Sc₆Ga₂O in Fm-3m, no. 225, (100) facet | DFT (r2SCAN) (remark: on the Sc4O side of (100), next to Sc) | energy barrier for H₂ dissociation from the molecularly adsorbed state (r²SCAN): 0.05 eV | final-state energy for H₂ dissociation onto adjacent sites (r2SCAN): -2.04 eV | energy of the H₂ dissociation transition state with the r2SCAN functional: -0.14 eV
Sc₅ZrN₆ in C2/m, no. 12, (10-1) facet | DFT (r2SCAN) (remark: on (10−1), next to N and Sc) | energy barrier for H₂ dissociation from the molecularly adsorbed state (r²SCAN): 0.59 eV | activation barrier Ea for dissociative adsorption of H₂(g) calculated with the r2SCAN functional: 0.489 eV | final-state energy for H₂ dissociation onto adjacent sites (r2SCAN): 0.34 eV | energy of the H₂ dissociation transition state with the r2SCAN functional: 0.49 eV
Fe₃Co₄ in I4/mmm, no. 139, (110) facet | DFT (r2SCAN) (remark: on (110), next to Fe) | energy barrier for H₂ dissociation from the molecularly adsorbed state (r²SCAN): 0.13 eV | energy of the H₂ dissociation transition state with the r2SCAN functional: 0.01 eV
Y4Ge3 in I-43d, (211) surface | DFT (r2SCAN) (remark: on the first side of (211), next to Ge and Y) | energy barrier for H₂ dissociation from the molecularly adsorbed state (r²SCAN): 0.14 eV | final-state energy for H₂ dissociation onto adjacent sites (r2SCAN): -0.41 eV | energy of the H₂ dissociation transition state with the r2SCAN functional: -0.03 eV
CuZn2GaS4 in I-42m, (102) surface | DFT (r2SCAN) (remark: on (102), next to Ga and S) | energy barrier for H₂ dissociation from the molecularly adsorbed state (r²SCAN): 0.74 eV | activation barrier Ea for dissociative adsorption of H₂(g) calculated with the r2SCAN functional: 0.674 eV | final-state energy for H₂ dissociation onto adjacent sites (r2SCAN): -0.16 eV | energy of the H₂ dissociation transition state with the r2SCAN functional: 0.67 eV
Dy₂Pd₂Ge₃ in Cmcm, no. 63, (100) facet | DFT (r2SCAN) (remark: on (100), next to Dy and Pd) | energy barrier for H₂ dissociation from the molecularly adsorbed state (r²SCAN): 0.14 eV | energy of the H₂ dissociation transition state with the r2SCAN functional: -0.04 eV | final-state energy for H₂ dissociation onto adjacent sites (r2SCAN): -0.25 eV
Zn₂VO₄ in Imma, no. 74, (110) facet | DFT (r2SCAN) (remark: on (110), next to O and Zn) | energy barrier for H₂ dissociation from the molecularly adsorbed state (r²SCAN): 0.40 eV | activation barrier Ea for dissociative adsorption of H₂(g) calculated with the r2SCAN functional: 0.274 eV | energy of the H₂ dissociation transition state with the r2SCAN functional: 0.27 eV
Y₃Ge₅ in Fdd2, no. 43, (031) facet | DFT (r2SCAN) (remark: on the first side of (031), next to Ge and Y) | energy barrier for H₂ dissociation from the molecularly adsorbed state (r²SCAN): 0.33 eV | activation barrier Ea for dissociative adsorption of H₂(g) calculated with the r2SCAN functional: 0.116 eV | final-state energy for H₂ dissociation onto adjacent sites (r2SCAN): -0.11 eV | energy of the H₂ dissociation transition state with the r2SCAN functional: 0.12 eV
Lu₂CoAl₄Si₂ in I4/mmm, no. 139, (001) facet | DFT (r2SCAN) (remark: on (001), next to Lu and Si) | energy barrier for H₂ dissociation from the molecularly adsorbed state (r²SCAN): 0.83 eV | activation barrier Ea for dissociative adsorption of H₂(g) calculated with the r2SCAN functional: 0.645 eV | energy of the H₂ dissociation transition state with the r2SCAN functional: 0.64 eV
TiNb₂C₃ in Immm, no. 71, (010) facet | DFT (r2SCAN) (remark: on (010), next to C and Ti) | energy barrier for H₂ dissociation from the molecularly adsorbed state (r²SCAN): 0.72 eV | activation barrier Ea for dissociative adsorption of H₂(g) calculated with the r2SCAN functional: 0.57 eV | final-state energy for H₂ dissociation onto adjacent sites (r2SCAN): 0.52 eV | energy of the H₂ dissociation transition state with the r2SCAN functional: 0.57 eV
Sc2BiO in P4/nmm, (100) surface | DFT (r2SCAN) (remark: on (100), next to Sc) | energy barrier for H₂ dissociation from the molecularly adsorbed state (r²SCAN): 0.05 eV | energy of the H₂ dissociation transition state with the r2SCAN functional: -0.42 eV | final-state energy for H₂ dissociation onto adjacent sites (r2SCAN): -2.05 eV
sodium aluminate (NaAlO₂) in Pna2₁, no. 33, (100) facet | DFT (r2SCAN) (remark: on (100), nearest to Na and O) | energy barrier for H₂ dissociation from the molecularly adsorbed state (r²SCAN): 0.34 eV | activation barrier Ea for dissociative adsorption of H₂(g) calculated with the r2SCAN functional: 0.22 eV | final-state energy for H₂ dissociation onto adjacent sites (r2SCAN): 0.17 eV | energy of the H₂ dissociation transition state with the r2SCAN functional: 0.22 eV
YPdGe in Imm2, no. 44, (031) facet | DFT (r2SCAN) (remark: on the Y3Pd2Ge side of (031), next to Pd) | energy barrier for H₂ dissociation from the molecularly adsorbed state (r²SCAN): 0.00 eV | energy of the H₂ dissociation transition state with the r2SCAN functional: -0.20 eV
La₃Al₄Si₆ in P-3m1, no. 164, (10-13) facet | DFT (r2SCAN) (remark: on (10−13), next to La and Si) | energy barrier for H₂ dissociation from the molecularly adsorbed state (r²SCAN): 0.73 eV | activation barrier Ea for dissociative adsorption of H₂(g) calculated with the r2SCAN functional: 0.601 eV | final-state energy for H₂ dissociation onto adjacent sites (r2SCAN): 0.27 eV | energy of the H₂ dissociation transition state with the r2SCAN functional: 0.60 eV
Ca3Cr2O7 in Cmc21, (100) surface | DFT (r2SCAN) (remark: on (100), nearest to Ca and O) | energy barrier for H₂ dissociation from the molecularly adsorbed state (r²SCAN): 0.26 eV | activation barrier Ea for dissociative adsorption of H₂(g) calculated with the r2SCAN functional: 0.167 eV | energy of the H₂ dissociation transition state with the r2SCAN functional: 0.17 eV
Pr₂ZnBi₄ in P-4m2, no. 115, (001) facet | DFT (r2SCAN) (remark: on the Pr side of (001), next to Bi and Pr) | energy barrier for H₂ dissociation from the molecularly adsorbed state (r²SCAN): 1.37 eV | activation barrier Ea for dissociative adsorption of H₂(g) calculated with the r2SCAN functional: 1.276 eV | energy of the H₂ dissociation transition state with the r2SCAN functional: 1.28 eV
CaNiGa₄ in Cmcm, no. 63, (112) facet | DFT (r2SCAN) (remark: on (112), next to Ni) | energy barrier for H₂ dissociation from the molecularly adsorbed state (r²SCAN): 0.02 eV
perovskite yttrium chromite, (100) facet | DFT (r2SCAN) (remark: on (100), next to Cr and O) | energy barrier for H₂ dissociation from the molecularly adsorbed state (r²SCAN): 0.36 eV | activation barrier Ea for dissociative adsorption of H₂(g) calculated with the r2SCAN functional: 0.19 eV | energy of the H₂ dissociation transition state with the r2SCAN functional: 0.19 eV
ScGe2 in Cmcm, (111) surface | DFT (r2SCAN) (remark: on (111), next to Ge and Sc) | energy barrier for H₂ dissociation from the molecularly adsorbed state (r²SCAN): 0.89 eV | activation barrier Ea for dissociative adsorption of H₂(g) calculated with the r2SCAN functional: 0.696 eV | final-state energy for H₂ dissociation onto adjacent sites (r2SCAN): 0.19 eV | energy of the H₂ dissociation transition state with the r2SCAN functional: 0.70 eV
Ba₂ZnS₃ in Pnma, no. 62, (013) facet | DFT (r2SCAN) (remark: on (013), next to S and Zn) | energy barrier for H₂ dissociation from the molecularly adsorbed state (r²SCAN): 1.12 eV | activation barrier Ea for dissociative adsorption of H₂(g) calculated with the r2SCAN functional: 1.036 eV | final-state energy for H₂ dissociation onto adjacent sites (r2SCAN): 0.72 eV | energy of the H₂ dissociation transition state with the r2SCAN functional: 1.04 eV